First-principles data

B2GP-PLYP-D3(BJ)//ωB97X-D3(BJ) gives the reaction YCl2(NiPr2)(g) + e⁻ → YCl2(g) + NiPr2⁻(g) (remark: not checked against measurements) a thermochemical threshold energy at 0 K of 3.25 eV.